Calculated properties

B-doped Σ5 (210)[001] symmetric tilt grain boundary of bcc Mo, solute coverage of one atom per 0.89 nm² by DFT (PBEsol) (remark: the same calculation in r2SCAN missed its lab check) -> lowest segregation energy, referenced to an interstitial site in bulk Mo (negative values favour segregation) -3.24 eV